{"compound": "Sr4AmTi5O15", "space_group": "C2/m, #12", "method": "r²SCAN+U", "O 2p orbital occupancy per atom": 5.0, "mean energy of the filled oxygen 2p states measured from the Fermi level [eV]": -4.97}
{"compound": "AgTi6S12", "space_group": "C2/m, #12", "method": "r2SCAN meta-GGA", "formation energy from the elements [eV per atom]": -1.42}
{"compound": "Tl6TeO6", "space_group": "R-3, #148", "method": "r2SCAN meta-GGA", "hydrostatic pressure coefficient of the energy gap [meV/GPa]": -28.2, "theoretical V(dE_g/dV) [eV]": 0.94, "theoretical volume deformation potential of the minimum direct band gap [eV]": 0.88, "inverse volume compressibility [GPa]": 33.3}
{"compound": "IrPdB", "space_group": "P2_1/m, #11", "method": "r2SCAN meta-GGA", "Drude plasma energy ħΩ_p [eV]": 5.08, "Fermi velocity vF (rms) [×10⁵ m/s]": 6.24, "λ × ρ0 [×10⁻¹⁶ Ω m²]": 12.4, "smallest principal plasma frequency [eV]": 4.41, "largest principal plasma frequency [eV]": 5.83, "ρ × λ (best axis) [×10⁻¹⁶ Ω m²]": 9.87}
{"compound": "TlCoOsO6", "space_group": "P312, #149", "method": "r²SCAN+U", "Fermi-level DOS including spin-orbit effects [per eV per atom]": 0.39}
{"compound": "Li4Co3V(PO4)4", "space_group": "Pm, #6", "method": "r²SCAN+U", "principal EFG component Vzz at the V site [×10²¹ V/m²]": 1.03, "V-site field-gradient asymmetry parameter": 0.26, "magnitude of the V quadrupole coupling constant [MHz]": 1.29, "highest NQR transition frequency for V [MHz]": 0.275}
{"compound": "YNiRuSi2", "space_group": "I-4m2, #119", "method": "r2SCAN meta-GGA", "Si 3p orbital occupancy per atom": 2.9, "mean energy of the filled silicon 3p states measured from the Fermi level [eV]": -3.87}
{"compound": "HgNiO", "space_group": "Cmmm, #65", "method": "r2SCAN meta-GGA", "size of the spin moment per nickel atom with spin-orbit interaction included [Bohr magnetons]": 1.12, "size of the spin moment per oxygen atom with spin-orbit interaction included [Bohr magnetons]": 0.18, "net spin magnetic moment including spin–orbit interaction [μB per formula unit]": 1.32}
{"compound": "Rb2CaBe2Se4", "space_group": "C2/m, #12", "method": "r²SCAN+rVV10 shifted to the HSE06 gap", "n∞": 2.13, "high-frequency dielectric constant ε∞": 4.54, "refractive index at 589 nm": 2.21, "long-wavelength birefringence": 0.036, "double refraction for 589 nm light": 0.043, "reciprocal dispersive power": 19}
{"compound": "Ba2Pt3ZnSi4", "space_group": "P-4m2, #115", "method": "r2SCAN meta-GGA", "Fermi-level DOS including spin-orbit effects [per eV per atom]": 0.44}
{"compound": "La2Pt4GaP3", "space_group": "P-4m2", "method": "r2SCAN meta-GGA", "intensity reflection coefficient at 450 nm [%]": 43, "intensity reflection coefficient at 550 nm [%]": 43, "intensity reflection coefficient at 633 nm [%]": 46, "intensity reflection coefficient at 650 nm [%]": 45}
{"compound": "Pr2Co6Al19", "space_group": "C2/m, #12", "method": "r2SCAN meta-GGA", "Pr 5d orbital occupancy per atom": 2.7, "mean energy of the filled praseodymium 5d states measured from the Fermi level [eV]": -2.63, "Co 3d orbital occupancy per atom": 8.1, "mean energy of the filled cobalt 3d states measured from the Fermi level [eV]": -2.03, "Al 3p orbital occupancy per atom": 2.1, "mean energy of the filled aluminum 3p states measured from the Fermi level [eV]": -3.87}
{"compound": "PmGaTeO6", "space_group": "P-31c, #163", "method": "HSE06 hybrid DFT", "remark": "4f levels left out", "theoretical energy gap [eV]": 5.27}
{"compound": "CsKPo", "space_group": "Pnma, #62", "method": "r²SCAN+rVV10", "theoretical minimum direct energy gap [eV]": 2.03, "bandgap calculated with spin–orbit coupling (SOC) [eV]": 1.49}
{"compound": "Au2GeBi2", "space_group": "P-1", "method": "r2SCAN meta-GGA", "average Bader charge of Au [e]": -0.58, "average Bader charge of Ge [e]": 0.43, "average Bader charge of Bi [e]": 0.36}
{"compound": "WAlB4", "space_group": "Immm, #71", "method": "r2SCAN meta-GGA", "shortest B–B distance [Å]": 1.69, "shortest Al–B distance [Å]": 2.37, "shortest W–B distance [Å]": 2.38}